When Ba<sub>2</sub>Y<sub>2</sub>O<sub>5</sub> [Ima2] is calculated with MACE-MPA-0 (machine-learned potential), the volume is 19.2 Å³ per atom. We ran LDA on InGa2AlSb4 [Amm2] (-3% biaxial strain in the (100) plane) and found that its volume is 28.3 Å³ per atom. When RhAg<sub>4</sub> [I4/m] (+2.4% [001] uniaxial strain) is calculated with r2SCAN, the lowest optical phonon at the zone centre (negative if imaginary) is 106.2 cm⁻¹. When PbZn₃TeSeS₂ [Pm] is calculated with HSE06, the calculated band gap is 1.81 eV. We ran r2SCAN on YNi<sub>2</sub>Si<sub>2</sub> [I4/mmm] (-1% equibiaxial strain in (110)) and found that its strain normal to the (110) plane is 0.941 %. When BaHfAs2O8 [P-3] is calculated with PBEsol, the elastic constant C33 is 72.53 GPa, the elastic constant C44 is 36.30 GPa, the Poisson's ratio (Hill average) is 0.169, the longitudinal speed of sound in a polycrystal is 3.640 km/s, the transverse speed of sound in a polycrystal is 2.297 km/s and the elastic Debye temperature is 302.1 K. We ran PBEsol on Ga [Cmcm] (P = 6 GPa) and found that its density of states within about 0.2 eV of the Fermi level is 0.328 states/eV per atom and its mean Fermi velocity is 14.38 10⁵ m/s. We ran rVV10 on VSn<sub>2</sub>Se<sub>4</sub>Te<sub>2</sub> [C2/m] (remark: not the ground state) and found that its magnetic moment is 0.14 μB per atom.